Calculated properties

With PBEsol, we obtain for akimotoite (magnesium metasilicate) (R$\bar{3}$, #148) (+1.5% equibiaxial strain in (0001)) an out-of-plane strain ε$_{⊥}$ for the (0001) orientation of -0.665 %.
With PBE0, we obtain for Li4GeCO6 (C2) a calculated minimum direct band gap of 7.162 eV.
Calculations on WTaGeSi3 (P4mm) with PBEsol yield a formation energy from the elements of -0.38 eV atom⁻¹.
With PBE, we obtain for HfGeSiN$_{4}$ (Cm, #8) (+2.4% equibiaxial strain in (001)) a mean atomic volume of 11.7 Å³/atom.
With PBE, we obtain for Ni3Cu (Cmmm) an a-axis length of 2.581 Å, a unit-cell parameter b of 4.168 Å, a cell parameter along the c axis of 8.345 Å, a D$_{calc}$ of 8.864 g/cm^3 and a mean NN distance of 2.432 Å.
Calculations on Ti4Si3Ge (P2/m) (-1.5% uniaxial strain along [100]) with LDA yield a density of electronic states g(E) within roughly 0.2 eV on either side of the Fermi level of 0.534 states/eV per atom.
With PBE, we obtain for Ni$_{3}$Cu$_{3}$Sn$_{2}$ (Pm, #6) (at p = 6 GPa) an a-axis length of 5.287 Å, a unit-cell parameter b of 4.270 Å, a cell parameter along the c axis of 5.332 Å, a D$_{calc}$ of 9.519 g/cm^3, a mean NN distance of 2.552 Å and a minimum distance from Ni to its nearest neighbors of 2.546 Å.
With PBEsol, we obtain for IrCuAl (F$\bar{4}$3m, #216) a bulk modulus of 173 GPa.
With AM05, we obtain for Ir2PtNiSi4 (Pm) (-3% biaxial strain in the (100) plane) a mean atomic volume of 13.3 Å³/atom.
Calculations on KLaHf2Se6 (P4/mmm) with r²SCAN yield a calculated band gap of 0.45 eV.
Calculations on Co$_{4}$Cu (Cm, #8) with SevenNet-0 (machine-learned potential) yield a VRH shear modulus G of 48.81 GPa, an isotropic Young's modulus in the Voigt–Reuss–Hill (VRH) scheme of 132.6 GPa, a Hill-averaged Poisson ratio of 0.358, a v$_{L}$ (polycrystal) of 4.977 km/s, an isotropic aggregate V$_{S}$ of 2.339 km/s and a Debye characteristic temperature from elastic data of 351.0 K.
With PET-OMat-S (machine-learned potential), we obtain for NiRhAl2 (P4/mmm) (at 12 GPa) a mean atomic volume of 12.1 Å³/atom.